Computed values

crystal, symmetry, system, functional, remark, enthalpy of formation [eV per atom]
ordered Li₀.₅Na₀.₅NbSe₃, "Amm2, orthorhombic", -, AM05, doubtful: it includes the strain energy of another functional's geometry, -0.6
In4TeS, Cm, 1 + 1 superlattice, PBEsol, -, -0.2